Computed values

We ran HSE06+D3 on AlGeSe (space group No. 10) and found that its formation energy per atom is -0.52 eV/atom.